Simulation summary

According to DD-r²SCAN, the F-Ge pair (F(i)–Ge(Si)) in diamond cubic Si (total spin moment of 1 μB in the 0 charge state and 0 μB in the -1 charge state, with a metastable structure in the 0 charge state) (remark: one charge is never the lowest (negative U); the pair isn't bound at some charges; such values missed their lab check) has a vertical emission energy if radiative (electron capture at charge 0) of 0.92 eV and a vertical photoionization energy (hole release from charge 0) of 0.23 eV.

At the HISS level, the vacancy-Ti pair (Va(O)–Ti(Ga)) in β-Ga2O3 in C2/m (CN(Ga site) = 6 O at 2.00 Å on average, CN(O site) = 3 Ga at 1.87 Å on average, total moment 0 μ_B in the +1 charge state and 1 μ_B in the 0 charge state) (remark: the pair isn't bound at some charges; the host also self-traps holes; such values missed their lab check) shows a vertical emission energy if radiative (hole capture at charge 0) of 2.37 eV and a vertical photoionization energy (hole release from charge +1) of 4.84 eV.

According to DD-r²SCAN, the Ge-Ge pair (Ge(Si)–Ge(Si)) in beta-Si3N4 (total spin moment of 1 μB in the -1 charge state and 0 μB in the -2 charge state, with a metastable structure in the -1 charge state) (remark: it has rearranged away from the named sites; one charge is never the lowest (negative U); such values missed their lab check) has a vertical emission energy if radiative (electron capture at charge -1) of 1.50 eV, a vertical photoionization energy (electron release from charge -2) of 4.33 eV, a vertical emission energy if radiative (hole capture at charge -2) of 2.62 eV and a vertical photoionization energy (hole release from charge -1) of 5.45 eV.

According to DD-r²SCAN, the vacancy-Ti pair (Va(O)–Ti(Hf)) in baddeleyite-type HfO2 (3-fold Hf-coordinated O site, mean distance 2.08 Å, total magnetic moment 2 μB for q = 0 and 1 μB for q = -1, metastable configuration for q = -1) (remark: the host also self-traps holes; such values missed their lab check) has a vertical emission energy if radiative (hole capture at charge -1) of 3.99 eV and a vertical photoionization energy (hole release from charge 0) of 5.89 eV.

At the HISS level, Se on O's site in wurtzite ZnO in P63mc (net spin 1 μB at charge +1 and 0 μB at charge 0) (remark: such values missed their lab check) shows a vertical emission energy if radiative (electron capture at charge +1) of 2.00 eV, a vertical photoionization energy (electron release from charge 0) of 3.43 eV and a vertical photoionization energy (hole release from charge +1) of 1.46 eV.

At the HSE06 level, the vacancy-S pair (Va(C)–S(C)) in 4H-SiC (C(h) and C(k) sites, total magnetization 1 μ_B (q = +3) and 0 μ_B (q = +2)) (remark: the pair isn't bound at some charges; such energies were too low in their lab check) shows a vertical emission energy if radiative (electron capture at charge +3) of 1.99 eV, a vertical photoionization energy (electron release from charge +2) of 3.13 eV and a vertical photoionization energy (hole release from charge +3) of 1.15 eV.

According to HSE06, a N interstitial defect (N(i)) in bixbyite In2O3 in Ia-3 (total spin moment of 1 μB in the +4 charge state and 0 μB in the +3 charge state, with a metastable structure in the +3 charge state) (remark: the same atoms are lower as another defect; such energies were too low in their lab check) has a vertical emission energy if radiative (electron capture at charge +4) of 0.42 eV.

At the HISS level, Ca on Ga's site next to Mn on Ga's site in wurtzite GaN in P63mc (net spin 4 μB at charge -1 and 5 μB at charge -2) (remark: the pair isn't bound at some charges; such values missed their lab check) shows a vertical emission energy if radiative (electron capture at charge -1) of 0.67 eV, a vertical photoionization energy (electron release from charge -2) of 2.28 eV, a vertical emission energy if radiative (hole capture at charge -2) of 1.78 eV and a vertical photoionization energy (hole release from charge -1) of 3.39 eV.

According to DD-r²SCAN, the H-vacancy pair (H(i)–Va(O)) in hafnium zirconium oxide HfZrO4 in Pc (2Hf+2Zr-coordinated O site (mean 2.19 Å), net spin polarization 1 μB in the 0 charge state and 0 μB in the -1 charge state, 0 state taken in its metastable configuration) (remark: one charge is never the lowest (negative U); the host also self-traps holes; such values missed their lab check) has a vertical emission energy if radiative (hole capture at charge -1) of 4.09 eV and a vertical photoionization energy (hole release from charge 0) of 6.14 eV.

At the r²SCAN level, a vacant Al site (Va(Al)) in theta-Al2O3 (at the Al site with 4 O neighbors (average distance 1.77 Å), spin moment 1 μB in the -2 charge state and 0 μB in the -3 charge state) (remark: an unsure charge correction; such energies were too low in their lab check) shows a vertical emission energy if radiative (electron capture at charge -2) of 2.61 eV, a vertical photoionization energy (electron release from charge -3) of 4.90 eV, a vertical emission energy if radiative (hole capture at charge -3) of 0.66 eV and a vertical photoionization energy (hole release from charge -2) of 2.96 eV.

According to HISS, Pd at the Zr position (Pd(Zr)) in baddeleyite (ZrO2) (μ_tot(q = -2) = 0 μB, μ_tot(q = -3) = 1 μB) (remark: the host also self-traps holes; such values missed their lab check) has a vertical emission energy if radiative (hole capture at charge -3) of 3.28 eV.

According to r²SCAN, Cr at the B position (Cr(B)) in zincblende BN (μ_tot(q = 0) = 3 μB, μ_tot(q = -1) = 4 μB) (remark: such energies were too low in their lab check) has a vertical emission energy if radiative (electron capture at charge 0) of 0.59 eV, a vertical photoionization energy (electron release from charge -1) of 1.61 eV, a vertical emission energy if radiative (hole capture at charge -1) of 3.38 eV and a vertical photoionization energy (hole release from charge 0) of 4.40 eV.

According to HSE06, N at the O position (N(O)) in zircon-type ZrSiO4 (μ_tot(q = +4) = 1 μB, μ_tot(q = +3) = 2 μB) (remark: it has rearranged away from the named sites; the same atoms are lower as another defect; one charge is never the lowest (negative U); such energies were too low in their lab check) has a vertical emission energy if radiative (electron capture at charge +4) of 3.03 eV and a vertical photoionization energy (hole release from charge +4) of 3.43 eV.

According to r²SCAN, Cr at the La position (Cr(La)) in hexagonal La2O3 in P-3m1 (μ_tot(q = +3) = 0 μB, μ_tot(q = +2) = 1 μB) (remark: such energies were too low in their lab check) has a vertical emission energy if radiative (electron capture at charge +3) of 2.47 eV.

At the HSE06 level, Fe at the Ti position (Fe(Ti)) in rutile TiO2 in P4_2/mnm (μ_tot(q = +2) = 4 μB, μ_tot(q = +1) = 3 μB) (remark: one charge is never the lowest (negative U); the spin is unsure; depends on the cell's size; such energies were too low in their lab check) shows a vertical emission energy if radiative (electron capture at charge +2) of 2.05 eV.

According to HISS, Sr at the Al position (Sr(Al)) in wurtzite AlN in P6_3mc (μ_tot(q = 0) = 1 μB, μ_tot(q = -1) = 0 μB) (remark: such values missed their lab check) has a vertical emission energy if radiative (electron capture at charge 0) of 3.91 eV, a vertical photoionization energy (electron release from charge -1) of 5.79 eV, a vertical emission energy if radiative (hole capture at charge -1) of 0.83 eV and a vertical photoionization energy (hole release from charge 0) of 2.71 eV.